Simulation summary

Formula  Symmetry  System  Theory  Remark  Result
CuSnF6  P-1  -1.5% uniaxial strain along [010]  CHGNet 0.3.0 (machine-learned potential)  -  E(ε) − E(0) 0.243 meV atom⁻¹; uniaxial tensile stress (negative in compression) -0.359 GPa
Rb3BAs2  C2/c  +3.6% shear strain between [001] and [010]  r2SCAN  -  E(ε) − E(0) 1.037 meV atom⁻¹; shear stress 0.265 GPa
HfNb2N  P4/nmm  +3% biaxial strain in the (001) plane, other dimensions held  r2SCAN  -  E(ε) − E(0) 35.11 meV atom⁻¹; mean biaxial stress (tension positive) 11.47 GPa
In4SnO8  C2/m  -1.6% uniaxial strain along [001]  PBEsol  -  E(ε) − E(0) 1.012 meV atom⁻¹; uniaxial tensile stress (negative in compression) -1.319 GPa
alpha-SnS  Pnma  -1% biaxial strain in the (100) plane  r2SCAN  -  E(ε) − E(0) 1.241 meV atom⁻¹; mean biaxial stress (tension positive) -0.790 GPa
Ge  P43212  +3.38% shear strain between [110] and [001]  PET-OMat-S (machine-learned potential)  -  E(ε) − E(0) 3.138 meV atom⁻¹; shear stress 1.386 GPa
Pb2MgSnTe4  R3m  +2% biaxial strain in the (11-20) plane, other dimensions held  r2SCAN  -  E(ε) − E(0) 5.949 meV atom⁻¹; mean biaxial stress (tension positive) 1.133 GPa
Ca2HfZrSbP3  Pm  -1% biaxial strain in the (001) plane  PET-MAD-S 1.6 (machine-learned potential)  -  E(ε) − E(0) 2.004 meV atom⁻¹; mean biaxial stress (tension positive) -1.428 GPa
Co4AlIn2Ge  Pmmm  +4.5% biaxial strain in the (001) plane  CHGNet 0.3.0 (machine-learned potential)  -  E(ε) − E(0) 30.26 meV atom⁻¹; mean biaxial stress (tension positive) 7.434 GPa
Be2Cd2ZnHgS6  Cm  +0.75% shear strain between [100] and [010]  PBEsol  -  E(ε) − E(0) 0.062 meV atom⁻¹; shear stress 0.132 GPa
La2Zn2PSbO2  P4mm  +1.5% uniaxial strain along [100]  r2SCAN  -  E(ε) − E(0) 1.928 meV atom⁻¹; uniaxial tensile stress (negative in compression) 2.060 GPa
CsKH2S2  Pm  -1% biaxial strain in the (100) plane  PBEsol  -  E(ε) − E(0) 0.417 meV atom⁻¹; mean biaxial stress (tension positive) -0.231 GPa
SrAsH  P21/m  +1.6% biaxial strain in the (010) plane, other dimensions held  PBEsol  -  E(ε) − E(0) 2.657 meV atom⁻¹; mean biaxial stress (tension positive) 1.258 GPa
3C-SiC  F-43m  +1.5% biaxial strain in the (111) plane  LAK  -  E(ε) − E(0) 8.373 meV atom⁻¹; mean biaxial stress (tension positive) 8.592 GPa
La2Ag2O5  C2/m  -1.5% biaxial strain in the (100) plane  PBEsol  doubtful  E(ε) − E(0) 4.659 meV atom⁻¹
CaClI  C2/m  +1.5% uniaxial strain along [001]  r²SCAN+D3(BJ)  -  E(ε) − E(0) 0.783 meV atom⁻¹; uniaxial tensile stress (negative in compression) 0.484 GPa
KAgC2  P4/mmm  -0.75% biaxial strain in the (110) plane  r2SCAN  -  E(ε) − E(0) 1.454 meV atom⁻¹; mean biaxial stress (tension positive) -1.326 GPa
MgCu2SiSe4  Pmn21  +2.4% uniaxial strain along [010], other dimensions held  MACE-MPA-0 (machine-learned potential)  -  E(ε) − E(0) 3.275 meV atom⁻¹; uniaxial tensile stress (negative in compression) 1.902 GPa
SnGe  P-6m2  -1% uniaxial strain along [0001]  GFN1-xTB (tight binding)  -  E(ε) − E(0) 0.701 meV atom⁻¹; uniaxial tensile stress (negative in compression) -0.880 GPa
Ta3NbRh4In2  Amm2  +1.6% biaxial strain in the (010) plane, other dimensions held  PET-OMAD-S (machine-learned potential)  -  E(ε) − E(0) 9.296 meV atom⁻¹; mean biaxial stress (tension positive) 5.359 GPa
OsSi4P4  P1  +3% uniaxial strain along [010]  PBEsol  -  E(ε) − E(0) 9.631 meV atom⁻¹; uniaxial tensile stress (negative in compression) 6.165 GPa
Rb2InBiI6  R-3  -2.4% biaxial strain in the (11-20) plane  PBEsol  -  E(ε) − E(0) 2.718 meV atom⁻¹; mean biaxial stress (tension positive) -0.401 GPa
In2AlN3  P3m1  -1% uniaxial strain along [0001]  N12  -  E(ε) − E(0) 1.233 meV atom⁻¹; uniaxial tensile stress (negative in compression) -2.776 GPa
Ga6AlAsSb6  Imm2  -1% uniaxial strain along [100]  PBEsol  -  E(ε) − E(0) 0.754 meV atom⁻¹; uniaxial tensile stress (negative in compression) -0.877 GPa